Calculated properties

Q: What does PET-OMat-S (machine-learned potential) give for Cu2 Ni1 Ta1 (#123)?
A: The Hill-averaged shear modulus GH is 35.99 GPa, the Young's modulus E in the Hill approximation is 100.9 GPa, the elastic constant C11 is 193.1 GPa, the elastic constant C12 is 152.2 GPa, the elastic constant C13 is 170.8 GPa and the elastic constant C33 is 172.5 GPa.

Task: estimate the PET-MAD-S 1.6 (machine-learned potential) result for Ag1 Li2 O4 P1 (#121).
Answer: Hill-averaged shear modulus GH 32.91 GPa, Young's modulus E in the Hill approximation 86.02 GPa, elastic constant C11 137.6 GPa, elastic constant C12 65.56 GPa, elastic constant C13 59.63 GPa and elastic constant C33 71.53 GPa

Task: estimate the PET-OMAD-S (machine-learned potential) result for Li1 Pd1 Ti1 Tl1 (#216).
Answer: Hill-averaged shear modulus GH 35.34 GPa, Young's modulus E in the Hill approximation 95.77 GPa, elastic constant C11 128.7 GPa, elastic constant C12 100.6 GPa, elastic constant C44 64.40 GPa and polycrystalline Poisson's ratio ν (Hill average) 0.355

Q: What does PET-OMat-S (machine-learned potential) give for Ag1 Al2 Mg1 Pt2 Zr3 (#38)?
A: The Hill-averaged shear modulus GH is 55.82 GPa, the Young's modulus E in the Hill approximation is 145.5 GPa, the polycrystalline Poisson's ratio ν (Hill average) is 0.304, the vL (polycrystal) is 4.846 km/s, the vt (polycrystal) is 2.574 km/s and the θD from the mean sound velocity is 323.1 K.

Task: estimate the PET-OMAD-S (machine-learned potential) result for RuRh3Al4 (P4/mmm).
Answer: Hill-averaged shear modulus GH 107.8 GPa, Young's modulus E in the Hill approximation 272.6 GPa, elastic constant C11 324.6 GPa, elastic constant C12 130.9 GPa, elastic constant C13 124.8 GPa and elastic constant C33 329.9 GPa

Task: estimate the DFT-PBEsol result for BaLuO6Br (P312).
Answer: Hill-averaged shear modulus GH 32.95 GPa, Young's modulus E in the Hill approximation 87.31 GPa, elastic constant C11 170.8 GPa, elastic constant C12 98.95 GPa and elastic constant C13 46.06 GPa

Q: What does DFT-PBEsol give for Ba2 O6 S1 Sr1 (#225)?
A: The Hill-averaged shear modulus GH is 64.39 GPa, the Young's modulus E in the Hill approximation is 165.1 GPa, the elastic constant C11 is 237.8 GPa, the elastic constant C12 is 70.12 GPa and the elastic constant C44 is 53.91 GPa.

Q: What does SevenNet-l3i5 (machine-learned potential) give for Ca1 Sc1 Se2 (#166)?
A: The Hill-averaged shear modulus GH is 30.24 GPa, the Young's modulus E in the Hill approximation is 78.54 GPa, the elastic constant C11 is 100.3 GPa, the elastic constant C12 is 39.98 GPa, the elastic constant C13 is 51.69 GPa and the elastic constant C33 is 99.12 GPa.

Q: What does MACE-MPA-0 (machine-learned potential) give for ordered K0.5Rb0.5LiCdO2 (#8)?
A: The Hill-averaged shear modulus GH is 25.59 GPa, the Young's modulus E in the Hill approximation is 65.69 GPa, the highest Γ-point phonon frequency of the simulation cell is 470.4 cm^-1, the energy relative to the composition-weighted average of RbLiCdO2 and KLiCdO2 in their P3m1 forms is 3.865 meV/atom, the polycrystalline Poisson's ratio ν (Hill average) is 0.283 and the vL (polycrystal) is 4.338 km/s.

Q: What does PET-MAD-S 1.6 (machine-learned potential) give for Ba1 F5 Lu1 (#123)?
A: The Hill-averaged shear modulus GH is 50.80 GPa, the Young's modulus E in the Hill approximation is 129.5 GPa, the elastic constant C11 is 181.9 GPa, the elastic constant C12 is 76.14 GPa, the elastic constant C13 is 56.35 GPa and the elastic constant C33 is 135.7 GPa.

Q: What does PET-MAD-S 1.6 (machine-learned potential) give for ordered Mg0.2Zn0.8Se0.8Te0.2 (#44)?
A: The Hill-averaged shear modulus GH is 25.77 GPa, the Young's modulus E in the Hill approximation is 66.83 GPa, the polycrystalline Poisson's ratio ν (Hill average) is 0.297, the vL (polycrystal) is 4.250 km/s, the vt (polycrystal) is 2.285 km/s and the θD from the mean sound velocity is 261.4 K.

Task: estimate the MACE-MPA-0 (machine-learned potential) result for ordered Hf0.5Ti0.5Ag (#99).
Answer: Hill-averaged shear modulus GH 49.78 GPa, Young's modulus E in the Hill approximation 132.2 GPa, elastic constant C11 174.4 GPa, elastic constant C12 115.5 GPa, elastic constant C13 112.2 GPa and elastic constant C33 135.6 GPa

Task: estimate the MACE-MPA-0 (machine-learned potential) result for C5 Mo1 Si4 (#156).
Answer: Hill-averaged shear modulus GH 111.3 GPa, Young's modulus E in the Hill approximation 279.9 GPa, elastic constant C11 368.3 GPa, elastic constant C12 98.54 GPa, elastic constant C13 97.33 GPa and elastic constant C33 410.4 GPa

Q: What does DFT-PBEsol give for Ba1 Ca5 Hf1 O8 (#71)?
A: The Hill-averaged shear modulus GH is 61.58 GPa, the Young's modulus E in the Hill approximation is 153.5 GPa, the highest Γ-point phonon frequency of the simulation cell is 594.9 cm^-1, the energy relative to the composition-weighted average of Ba6HfO8 and Ca6HfO8 in their Fm-3m forms is 56.26 meV/atom, the polycrystalline Poisson's ratio ν (Hill average) is 0.246 and the vL (polycrystal) is 6.253 km/s.

Q: What does PET-OMAD-S (machine-learned potential) give for Be8 O1 Se7 (#156)?
A: The Hill-averaged shear modulus GH is 58.47 GPa, the Young's modulus E in the Hill approximation is 143.0 GPa, the highest Γ-point phonon frequency of the simulation cell is 616.3 cm^-1, the energy relative to the composition-weighted average of BeO and BeSe in their P63mc forms is 127.2 meV/atom, the polycrystalline Poisson's ratio ν (Hill average) is 0.223 and the vL (polycrystal) is 6.162 km/s.

Q: What does SevenNet-l3i5 (machine-learned potential) give for Cu1 F6 Ga1 Na2 (#12)?
A: The Hill-averaged shear modulus GH is 12.02 GPa, the Young's modulus E in the Hill approximation is 32.26 GPa, the polycrystalline Poisson's ratio ν (Hill average) is 0.342, the vL (polycrystal) is 3.883 km/s, the vt (polycrystal) is 1.904 km/s and the θD from the mean sound velocity is 260.0 K.